Calculations on AlAu4Sr (Cmcm) with DFT-r2SCAN yield a per-atom electron population of the occupied Au(5d) states of 9.7, an occupied Au 5d band center relative to the Fermi level of -4.60 eV, a per-atom electron population of the occupied Al(3p) states of 2.5 and an occupied Al 3p band center relative to the Fermi level of -3.78 eV.